Computed values

Within r²SCAN+SOC, ordered AlP0.5As0.5 (C2/m) is found to have a mean density of states in a window of roughly ±0.4 eV centred on E_F of 0.167 states/eV per atom.
Within optB86b-vdW, PtNiSi2 (P21/m) is found to have a mean density of states in a window of roughly ±0.4 eV centred on E_F of 0.313 states/eV per atom.
Within hybrid DFT (HSE06), Pd4AuZn5 (P4/mmm) (remark: doubtful: it includes the strain energy of another functional's geometry) is found to have a formation enthalpy of -0.62 eV per atom.
The neutral O self-interstitial (O_i) in In2TiO5 (Cmcm) (48-atom cell, chemical potentials of the pure elements) was studied in DFT (LDA) (remark: doubtful: it includes the strain energy of another functional's geometry), where its formation energy equals 0.40 eV.
Within DFT-PBEsol, a (010)-cut slab of IrRhAl4 (around 7 Å in thickness, indices relative to the ordered structure's axes, outermost Al exchanged for Co) is found to have a net spin moment of 0.62 μB/atom.
Within PBEsol+DMFT, a (001)-oriented surface of Ni4AgS8 (F-43m) (film 9.6 angstroms in thickness) is found to have a highest long-lived on-site d-electron moment in the paramagnetic (PM) phase of 0.197 Bohr magnetons, a max. d-shell μ_inst of 1.122 Bohr magnetons and a quasiparticle mass enhancement factor m*/m_b of 1.184.
Within hybrid DFT (HSE06), BaPdZn2 (Cmcm) (remark: doubtful: it includes the strain energy of another functional's geometry) is found to have a formation enthalpy of -0.51 eV per atom.
Within DFT (r2SCAN), Ti substituting for Sc (Ti_Sc) in SrMgSc2Au4 (R-3m) (1-in-8 replacement) is found to have a ΔE_sub of 1.06 eV.
Within HISS, NaCl-type InAs is found to have a mean density of states in a window of roughly ±0.4 eV centred on E_F of 0.465 states/eV per atom.
Within DFT (r2SCAN), Si substituting for P (Si_P) in ADP (H6PNO4) (I-42d) (1-in-4 replacement) is found to have a lattice constant a of 7.480 Å, a cell parameter along the c axis of 7.643 Å, a mean distance between the dopant and its 4 nearest neighbours of 1.631 Å and a change in average atomic volume of 4.116 %.
Ag substituting for Pd (Ag_Pd) (next to 4 Cu, 4 Mg and 6 Pd) in Mg4Pd5Cu (P4/mmm) (1-in-20 replacement) was studied in vdW-DF2, where its mean density of states in a window of roughly ±0.4 eV centred on E_F equals 0.333 states/eV per atom.
Cu substituting for Co (Cu_Co) in Mn2CoAl (F-43m) (dopant: Cu, 25%) was studied in DFT (r2SCAN), where its lattice constant a equals 5.986 Å, its mean distance between the dopant and its 8 nearest neighbours equals 2.632 Å and its change in average atomic volume equals 4.109 %.
A neutral vacant O site (Va_O) (next to 4 Cu) in Cu5ZnO8 (F-43m) (28-atom supercell) was studied in DFT-PBEsol, where its mean density of states in a window of roughly ±0.4 eV centred on E_F equals 0.658 states/eV per atom, its electron spin polarization in an energy window around E_F equals 8.07 %, its net magnetic moment of the simulation cell (spin only) equals 7.584 Bohr magnetons and its largest on-site spin moment equals 0.721 Bohr magnetons.
Ag substituting for Pd (Ag_Pd) (site 2 of 3) in IrPd5 (P-6m2) (1-in-45 replacement) was studied in DFT (r2SCAN), where its mean density of states in a window of roughly ±0.4 eV centred on E_F equals 1.647 states/eV per atom.
Within hybrid DFT (HSE06), a neutral vacant Eu site (Va_Eu) in Eu3B2O6 (R-3c) (44-atom supercell) (remark: doubtful: the k-mesh, or the interpolation on it, may be too coarse) is found to have a calculated occupied-unoccupied gap of 0.102 eV.
A neutral vacant O site (Va_O) (4-fold site) in LiNb2O4 (Pnnm) (28-atom supercell) was studied in DFT-PBEsol, where its mean density of states in a window of roughly ±0.4 eV centred on E_F equals 0.491 states/eV per atom.
Ca4Cu2S3O3 (C2) was studied in DFT-PBEsol, where its atomic volume equals 16.5 Å^3/atom.
Mn2Al2SiGe (Imma) was studied in DFT-PBEsol, where its formation enthalpy equals -0.30 eV per atom.
TiTaMoRh (F-43m) was studied in r²SCAN+SOC, where its formation enthalpy equals -0.51 eV per atom.
Within r²SCAN+SOC, Mg2La3Pt2AuIn (Amm2) (remark: doubtful: it includes the strain energy of another functional's geometry) is found to have a formation enthalpy of -0.93 eV per atom.
Within hybrid DFT (HSE06), a (11-20) film of RhCo3Pt (about 8 Å thick) is found to have an electron work function of 4.41 eV.
Within SCAN+rVV10, a (100)-oriented surface of ordered Sb2Se0.5Te2.5 (Imm2) (film 4.3 angstroms in thickness) is found to have a calculated energy gap of 0.00 eV.
Within DFT (r2SCAN), a neutral Hf vacancy (site 3 of 3) in Hf10Ge7 (P-31m) (34-atom cell, Ge-rich) is found to have a formation energy of 1.80 eV.
A (11-20)-oriented surface of BaZn2Al (R3m) (film 6.5 angstroms in thickness) was studied in DFT (r2SCAN) (remark: doubtful), where its mean density of states in a window of roughly ±0.2 eV centred on E_F equals 0.665 states/eV per atom.
Within PET-MAD-S 1.6 (machine-learned potential), Pb substituting for Pt (Pb_Pt) in Cu3Au-type PtCu3 (1-in-8 replacement) is found to have a ΔE_sub of 1.84 eV.
Within DFT (r2SCAN), a neutral Y interstitial in Y8GeP3Te4 (R-3m) (32-atom cell, from the pure elements) is found to have a formation energy of 4.46 eV.
Within hybrid DFT (HSE06), K2CdGeSeS3 (Cm) is found to have a calculated energy gap of 3.52 eV.
Within hybrid DFT (HSE06), Zr4C2PSe (P-6m2) is found to have a calculated energy gap of 0.00 eV.
Within HISS, Co4Al13 (Pnnm) is found to have a mean density of states in a window of roughly ±0.4 eV centred on E_F of 0.213 states/eV per atom.
The (110) surface of Cs2KIrH6 (Fm-3m) (12.4 Å film) was studied in DFT-PBEsol, where its E_vac − E_VBM equals 3.44 eV.
ordered CoGe0.625Si0.375 (R3) was studied in optPBE-vdW, where its mean density of states in a window of roughly ±0.4 eV centred on E_F equals 0.552 states/eV per atom.
Sn3PtS5Te3 (Cm) was studied in HSE06+D3(BJ), where its mean density of states in a window of roughly ±0.4 eV centred on E_F equals 0.056 states/eV per atom.